(110)-oriented tetragonal Al1 Nb2 Ta1 surface (P4/mmm), thickness t = 9.5 Å by rev-vdW-DF2 → E_vac − EF 5.1 eV
ilmenite-type ZnSnO3 (R-3), Ta substituting for Zn, 1 in 8 by r2SCAN → substitutional energy -0.7 eV
trigonal Mo4 Ta3 W2 (P-3m1), substitutional Mn impurity at the Ta site (14-fold site), 1/12 substitution by r2SCAN → DOS near EF (about ±0.4 eV) 0.458 states/eV per atom
A15 V3Au (Pm-3n), Cd substituting for V, 1 in 24 by vdW-DF3-opt1 (remark: doubtful: it includes the strain energy of another functional's geometry) → substitutional energy 0.9 eV
(110)-oriented monoclinic Cu1 Ir1 O5 Sr1 surface (C2/c), thickness t = 10.1 Å by r2SCAN → net magnetization 0.1 Bohr magnetons per atom
orthorhombic chromium selenide bromide (Pmmn), sheet, thickness 1 layer by TASK → net magnetization 1.0 Bohr magnetons per atom
Zr3S2Se3Te, sheet by HSE12 → CBM depth below vacuum 4.9 eV
(010)-oriented monoclinic Co1 Ni2 Se4 surface (C2/m), thickness t = 7.2 Å by PBEsol+DMFT → largest screened d-shell local moment in the paramagnetic phase 0.185 Bohr magnetons, maximum equal-time d-shell moment 1.471 Bohr magnetons, mass enhancement factor 1.295
Ir4P5N3 (P1) by LDA → volume 13 A^3/atom
Mg1 Pt2 Y1, (110) film, ~7 Å thick, outermost Mg replaced by In by rev-vdW-DF2 → E_vac − EF 4.2 eV
tetragonal Hf1 Mo1 N1 (P4/nmm) by rev-vdW-DF2 → DOS near EF (about ±0.4 eV) 0.416 states/eV per atom
rhombohedral Ga4 Pd3 Pt1 (R3), substitutional Au impurity at the Pd site, 1/12 substitution by r2SCAN → DOS near EF (about ±0.4 eV) 0.188 states/eV per atom
α-Ga2O3 (R-3c), Pt substituting for Ga, 1 in 16 by PBEsol+SOC → total magnetization of the cell 0.909 Bohr magnetons, maximum site-projected spin moment 0.515 Bohr magnetons, largest magnitude of the atomic orbital moment μL 0.143 Bohr magnetons
monoclinic Ag3 Ba1 O6 Sr2 (C2/m) by r2SCAN → DOS near EF (about ±0.4 eV) 0.159 states/eV per atom, isotropic shear modulus μ (Hill approximation) 51.68 GPa, polycrystalline Young's modulus (Hill) 132.4 GPa, energy of mixing ΔE_mix (reference states: SrAgO2 and BaAgO2, both in space group P4/mmm) 7.588 meV atom⁻¹, Poisson's ratio from the Hill-averaged bulk and shear moduli 0.281, longitudinal wave speed cL in a polycrystal 5.089 km/s
rhombohedral Cd3 Ga3 V1 (R-3m) by HSEsol → bulk elastic modulus 94 GPa
(110)-oriented tetragonal Mo1 Nb5 surface (P4/mmm), thickness t = 4.6 Å by PBEsol → surface energy σ 2.5 J m-2